[DFT (PBE)] TiFe2Pd (space group P4mm): softest optical mode frequency at q = 0 (negative if unstable) = 143.6 cm-1
[MACE-MPA-0 (machine-learned potential)] VW4GeSi9 (space group I4mm): softest optical mode frequency at q = 0 (negative if unstable) = 62.75 cm-1
[PET-MAD-S 1.6 (machine-learned potential)] Y4P2Te3 (space group P-43m): softest optical mode frequency at q = 0 (negative if unstable) = -32.51 cm-1
[DFT (PBE)] InGaZnO4 (space group R3m): softest optical mode frequency at q = 0 (negative if unstable) = 85.73 cm-1
[PET-OMat-S (machine-learned potential)] RuNiSi2 (space group Pmn21): softest optical mode frequency at q = 0 (negative if unstable) = 123.5 cm-1
[DFT (r2SCAN)] rhombohedral Sb (space group R-3m), at 1.5 GPa: softest optical mode frequency at q = 0 (negative if unstable) = 100.8 cm-1
[DFT (PBEsol)] ordered Sn0.25Ge0.25Si0.5O2 (space group Immm), at 3 GPa: softest optical mode frequency at q = 0 (negative if unstable) = 131.1 cm-1, mean high-frequency relative permittivity = 3.955, orientationally averaged refractive index in the long-wavelength limit = 1.989
[PET-MAD-S 1.6 (machine-learned potential)] MgGa2GeN4 (space group Pmm2), -2% (001) biaxial strain: softest optical mode frequency at q = 0 (negative if unstable) = 136.6 cm-1
[PET-MAD-S 1.6 (machine-learned potential)] marcasite-type RuTe2, uniaxial [100] strain of +3.6%, laterally clamped: softest optical mode frequency at q = 0 (negative if unstable) = 102.0 cm-1
[PET-OMat-S (machine-learned potential)] AuGaSSe, two-dimensional crystal: softest optical mode frequency at q = 0 (negative if unstable) = 12.93 cm-1
[DFT (PBEsol)] Al3PAsSb (space group Cm), +3% biaxial strain in the (001) plane: softest optical mode frequency at q = 0 (negative if unstable) = 78.60 cm-1
[PET-OMat-S (machine-learned potential)] Ta2WC3 (space group I4/mmm): softest optical mode frequency at q = 0 (negative if unstable) = 88.85 cm-1